DFT results

Calculations on a (001)-oriented film of LaZn2In (thickness ≈ 8 Å, indices referred to the ordered cell, Sn substituted for the outermost In) with BEEF-vdW yield a work function of 3.5 eV.